First-principles data

| crystal | space group | method | shortest Al–Sn bond length [Å] | shortest Y–Sn bond length [Å] |
|---|---|---|---|---|
| Y2Al3Sn4 | Cmce | r²SCAN | 2.73 | 3.25 |